First-principles data

LAK on r2SCAN geometries predicts that tetragonal SnO2 (P42/mnm) with 6.25% of the Sn atoms replaced by Ta (1.7×10²¹ cm⁻³) (neutral dopants on a regular lattice, r2SCAN cell of the dopant-free crystal, SOC off) (remark: not checked against measurements; dopant states pin the Fermi level, so the carrier count is an estimate) has a mean energy of the third-lowest Ta d level in the conduction band (above the valence band edge) of 4.82 eV, a bottom of the third-lowest Ta d level in the conduction band (above the valence band edge) of 4.43 eV, a top of the third-lowest Ta d level in the conduction band (above the valence band edge) of 5.08 eV, a filling of the third-lowest Ta d level in the conduction band of 0.0 % and a share on Ta of the third-lowest Ta d level in the conduction band of 66 %.